Calculated properties

r2SCANh gives HfBa2O4 (space group #139) a cell volume per atom of 17 A^3/atom. r²SCAN gives Ag3Ge (space group I4/mmm) a cell volume per atom of 17 A^3/atom. GGA-PBEsol predicts that In3Se4 (space group #166) has a cell volume per atom of 25 A^3/atom. r²SCAN gives CoLu2Ge6 (space group #38) a cell volume per atom of 18 A^3/atom. r²SCAN predicts that Ga2CoSm (space group #65) has a cell volume per atom of 19 A^3/atom. r²SCAN gives Ga4Mg7Sr3 (space group #71) a cell volume per atom of 25 A^3/atom. r²SCAN gives AuCuY2 (space group #11) a cell volume per atom of 23 A^3/atom. r²SCAN predicts that AlCdAsSe (space group #160) has a cell volume per atom of 25 A^3/atom.